Simulation summary

We ran DFT (r2SCAN) on F on O's site next to In on Sn's site in rutile SnO2 (P42/mnm) (charge 0) and found that its Bader charge of O (mean over 3 atoms 3.2 Å from the defect's centre) is -1.29 e, its Bader charge of O (mean over 2 atoms 3.8 Å from the defect's centre) is -1.28 e, its Bader charge of O (one atom 4.0 Å from the defect's centre) is -1.28 e and its Bader charge of Sn (one atom 4.1 Å from the defect's centre) is 2.58 e. We ran DFT (r2SCAN) on the tin–boron complex (Sn$_{Si}$–B$_{Si}$) in alpha-quartz SiO$_2$ (P3$_2$21, No. 154) (charge state -1) and found that its Bader charge of O (one atom 3.1 Å from the defect's centre) is -1.46 e, its Bader charge of Si (one atom 3.2 Å from the defect's centre) is 3.22 e, its Bader charge of Si (one atom 3.5 Å from the defect's centre) is 3.22 e, its Bader charge of Si (one atom 3.7 Å from the defect's centre) is 3.22 e, its Bader charge of Si (one atom 3.8 Å from the defect's centre) is 3.22 e and its Bader charge of Si (one atom 4.1 Å from the defect's centre) is 3.22 e.